We ran vdW-DF-C09 on SnCdSb₂ (P3m1, no. 156) and found that its near-Fermi-level density of states (DOS, window half-width ≈ 0.2 eV) is 0.248 states/eV per atom.
When AlB2-type NbB2 (P6/mmm) is calculated with DFT-PBE, the near-Fermi-level density of states (DOS, window half-width ≈ 0.2 eV) is 0.355 states/eV per atom and the average Fermi velocity is 8.051 10⁵ m/s.
When Pd₃PbS₄ (Pmmm, no. 47) (keeping the PbPt₃S₄ lattice) is calculated with DFT-PBEsol, the near-Fermi-level density of states (DOS, window half-width ≈ 0.2 eV) is 0.459 states/eV per atom.
When Ni₆CoMn (P4/mmm, no. 123) (-0.5% [001] uniaxial strain) is calculated with DFT-PBE, the near-Fermi-level density of states (DOS, window half-width ≈ 0.2 eV) is 1.141 states/eV per atom, the spin polarisation of the electronic states near the Fermi level is -64.94 %, the max. atomic spin moment ms is 3.284 μB, the ΔE vs. the undeformed cell is 0.104 meV atom⁻¹ and the axial stress under uniaxial loading (tensile positive) is -0.797 GPa.
We ran DFT-PBEsol on Pd2ScHg (Fm-3m) (on the lattice of Pd2AuHg) and found that its near-Fermi-level density of states (DOS, window half-width ≈ 0.2 eV) is 0.587 states/eV per atom, its elastic stiffness coefficient c11 is 149.8 GPa, its elastic stiffness coefficient c12 is 174.8 GPa and its elastic stiffness coefficient c44 is 75.63 GPa.
When NbTaC₂ (P6̄m2, no. 187) ((0001) in-plane biaxial strain of -2.4%, no out-of-plane cell relaxation) is calculated with r²SCAN+SOC, the near-Fermi-level density of states (DOS, window half-width ≈ 0.2 eV) is 0.731 states/eV per atom, the average Fermi velocity is 3.652 10⁵ m/s, the ΔE vs. the undeformed cell is 30.03 meV atom⁻¹ and the average in-plane normal stress (+ tensile, − compressive) is -18.25 GPa.
We ran DFT-PBE on TiZrHf₂Si₄ (Pm, no. 6) ((010) in-plane biaxial strain of +1.6%, no out-of-plane cell relaxation) and found that its near-Fermi-level density of states (DOS, window half-width ≈ 0.2 eV) is 0.285 states/eV per atom, its ΔE vs. the undeformed cell is 8.797 meV atom⁻¹ and its average in-plane normal stress (+ tensile, − compressive) is 5.113 GPa.
When InBP₂ (P4̄m2, no. 115) is calculated with WC, the near-Fermi-level density of states (DOS, window half-width ≈ 0.2 eV) is 0.066 states/eV per atom.
When CoFe₃B₂ (Fmm2, no. 42) (under uniaxial strain of +2.4% in the [010] direction, other dimensions fixed) is calculated with DFT-PBE, the near-Fermi-level density of states (DOS, window half-width ≈ 0.2 eV) is 0.775 states/eV per atom, the spin polarisation of the electronic states near the Fermi level is -23.20 %, the max. atomic spin moment ms is 2.056 μB, the ΔE vs. the undeformed cell is 6.623 meV atom⁻¹ and the axial stress under uniaxial loading (tensile positive) is 9.094 GPa.
We ran TPSS on WVTaN₃ (Amm2, no. 38) (-2.4% [001] uniaxial strain) and found that its near-Fermi-level density of states (DOS, window half-width ≈ 0.2 eV) is 0.407 states/eV per atom.
We ran DFT-PBE on TaAs (tantalum monoarsenide) (Fm3̄m, no. 225) and found that its near-Fermi-level density of states (DOS, window half-width ≈ 0.2 eV) is 0.829 states/eV per atom and its energy relative to the I41md phase is 567.9 meV atom⁻¹.
When IrTe2 (P-3m1) is calculated with r²SCAN+D3(BJ), the near-Fermi-level density of states (DOS, window half-width ≈ 0.2 eV) is 0.547 states/eV per atom and the average Fermi velocity is 5.993 10⁵ m/s.
When CsCl-type lithium auride is calculated with DFT-r2SCAN, the near-Fermi-level density of states (DOS, window half-width ≈ 0.2 eV) is 0.222 states/eV per atom, the elastic stiffness coefficient c11 is 59.66 GPa, the elastic stiffness coefficient c12 is 60.58 GPa and the elastic stiffness coefficient c44 is 41.68 GPa.
We ran DFT-PBE on HgCdAsF (R3m, no. 160) and found that its near-Fermi-level density of states (DOS, window half-width ≈ 0.2 eV) is 0.259 states/eV per atom and its average Fermi velocity is 3.957 10⁵ m/s.
We ran SCAN on Ga₃N₂As (I4̄m2, no. 119) and found that its near-Fermi-level density of states (DOS, window half-width ≈ 0.2 eV) is 0.079 states/eV per atom.
When NiMn₂O₃ (P3̄m1, no. 164) (under uniaxial strain of -2.4% in the [0001] direction, other dimensions fixed) is calculated with DFT-PBEsol, the near-Fermi-level density of states (DOS, window half-width ≈ 0.2 eV) is 1.060 states/eV per atom, the spin polarisation of the electronic states near the Fermi level is -32.48 %, the max. atomic spin moment ms is 3.968 μB and the axial stress under uniaxial loading (tensile positive) is -5.606 GPa.
When hcp metallic lithium (P6₃/mmc, no. 194) (+1% [112̄0] uniaxial strain) is calculated with optB88-vdW, the near-Fermi-level density of states (DOS, window half-width ≈ 0.2 eV) is 0.487 states/eV per atom, the average Fermi velocity is 7.649 10⁵ m/s, the ΔE vs. the undeformed cell is 0.075 meV atom⁻¹ and the axial stress under uniaxial loading (tensile positive) is 0.097 GPa.
We ran LAK on orthorhombic iridium monosilicide and found that its near-Fermi-level density of states (DOS, window half-width ≈ 0.2 eV) is 0.343 states/eV per atom.
When FeB-type TiSi (Pnma) (+3% uniaxial strain along [010]) is calculated with DFT-PBE, the near-Fermi-level density of states (DOS, window half-width ≈ 0.2 eV) is 0.309 states/eV per atom, the ΔE vs. the undeformed cell is 8.418 meV atom⁻¹ and the axial stress under uniaxial loading (tensile positive) is 6.016 GPa.
We ran BLYP on WPtPd2Si4 (Pm) and found that its near-Fermi-level density of states (DOS, window half-width ≈ 0.2 eV) is 0.462 states/eV per atom.
When Cd₂SrSi₂ (P3̄m1, no. 164) is calculated with DFT-r2SCAN, the near-Fermi-level density of states (DOS, window half-width ≈ 0.2 eV) is 0.621 states/eV per atom.
We ran MS2 on Bi₂InAg (Immm, no. 71) (biaxially strained by -2% in the (001) plane) and found that its near-Fermi-level density of states (DOS, window half-width ≈ 0.2 eV) is 0.465 states/eV per atom and its average Fermi velocity is 9.292 10⁵ m/s.
When VCrLa₂O₆ (P4/mmm, no. 123) is calculated with vdW-DF-cx, the near-Fermi-level density of states (DOS, window half-width ≈ 0.2 eV) is 0.363 states/eV per atom, the spin polarisation of the electronic states near the Fermi level is 41.47 % and the max. atomic spin moment ms is 2.482 μB.
We ran DFT-PBEsol on Cr₂Nb₂CN (P4mm, no. 99) and found that its near-Fermi-level density of states (DOS, window half-width ≈ 0.2 eV) is 0.427 states/eV per atom.
When AlB2-type thorium disilicide is calculated with DFT (LDA), the near-Fermi-level density of states (DOS, window half-width ≈ 0.2 eV) is 0.519 states/eV per atom, the average Fermi velocity is 5.973 10⁵ m/s and the energy relative to the I41/amd phase is -8.14 meV atom⁻¹.
When an isolated sheet of SnHfSe₂Te₂ (uniaxially strained in-plane by +1%, normal to a shortest lattice vector) is calculated with DFT-PBEsol, the near-Fermi-level density of states (DOS, window half-width ≈ 0.2 eV) is 0.262 states/eV per atom, the ΔE vs. the undeformed cell is 0.829 meV atom⁻¹ and the uniaxial membrane stress (negative in compression) is 0.524 N/m.
We ran rev-vdW-DF2 on W4PI (P4mm) (remark: doubtful) and found that its near-Fermi-level density of states (DOS, window half-width ≈ 0.2 eV) is 0.604 states/eV per atom.
We ran revPBE on rock-salt TiN (Fm-3m) and found that its near-Fermi-level density of states (DOS, window half-width ≈ 0.2 eV) is 0.408 states/eV per atom and its average Fermi velocity is 7.241 10⁵ m/s.
We ran DFT-r2SCAN on HgPbSe₂ (R3̄m, no. 166) (remark: doubtful) and found that its near-Fermi-level density of states (DOS, window half-width ≈ 0.2 eV) is 0.097 states/eV per atom.
We ran DFT (LDA) on AuSbO₂ (R3̄m, no. 166) (remark: doubtful) and found that its near-Fermi-level density of states (DOS, window half-width ≈ 0.2 eV) is 0.078 states/eV per atom.
We ran revPBE on fcc titanium and found that its near-Fermi-level density of states (DOS, window half-width ≈ 0.2 eV) is 1.720 states/eV per atom and its average Fermi velocity is 3.354 10⁵ m/s.
When NiHfSi₄ (R3̄m, no. 166) is calculated with DFT-r2SCAN, the near-Fermi-level density of states (DOS, window half-width ≈ 0.2 eV) is 0.314 states/eV per atom.